crystal, symmetry, system, theory, remark, result
Ba2ScSbO6, Fm-3m, "Zr on Sc's site, in the growth that favours it most", r²SCAN with HSE06 band edges, -, E_form at the VBM (q = +1) -3.10 eV
NASICON-type NaHf2(AsO4)3, -, "nitrogen incorporated on the oxygen sublattice (N_O), 36f site at (0.01, 0.19, 0.19), most favorable growth conditions for the defect", r²SCAN with HSE06 band edges, -, E_form at the VBM (q = +1) 2.40 eV; E_form at the VBM (q = 0) 3.96 eV; E_form at the VBM (q = -1) 6.59 eV
monoclinic AgZnPO4, P21/c, "aluminum incorporated on the zinc sublattice (Al_Zn), in the growth limit that most favours this defect", r²SCAN with HSE06 band edges, further charges may be stable, E_form at the VBM (q = +1) -1.00 eV
orthorhombic Si2(CN2)N2, Aea2, "interstitial nitrogen (N_i), equilibrated with the crystal's decomposition phases", r²SCAN with HSE06 band edges, -, E_form at the VBM (q = +1) 2.75 eV; E_form at the VBM (q = 0) 4.33 eV; E_form at the VBM (q = -1) 6.64 eV; E_form at the VBM (q = -2) 10.07 eV; E_form at the VBM (q = -3) 14.77 eV